Computed values

We ran SCAN on hexagonal WN (space group P6<sub>3</sub>/mmc, hexagonal) and found that its density of states within about 0.2 eV of the Fermi energy is 0.284 states/eV per atom. We ran LDA on CuAu-I ordered GaInAs<sub>2</sub> (space group P-4m2, tetragonal) (remark: without LO-TO splitting) and found that its maximum zone-center phonon frequency (no LO-TO splitting) is 247 cm-1.